{"formula": "LiGaH4", "sg": "Cmcm", "xc": "DFT (r2SCAN)", "weight fraction released as H2 in the first step [%]": 4.10}
{"formula": "Cd3BeTe4", "sg": "P-43m", "xc": "r2SCAN+rVV10", "calculated density [g/cc]": 5.71, "E_compound − E_competing phases [meV/atom]": 30, "cohesive energy [eV/atom]": 2.71}
{"formula": "Zn5SeS4", "sg": "I-4m2", "case": "(001)-oriented surface", "xc": "DFT (r2SCAN)", "surface formation energy [J/m^2]": 0.71}
{"formula": "Nb4AlC3", "sg": "P6_3/mmc", "xc": "DFT (r2SCAN)", "calculated density [g/cc]": 6.95, "E_compound − E_competing phases [meV/atom]": 12, "cohesive energy [eV/atom]": 7.17, "density of states at the Fermi level [per eV per atom]": 0.28, "observed": "density 6.98 g/cm³"}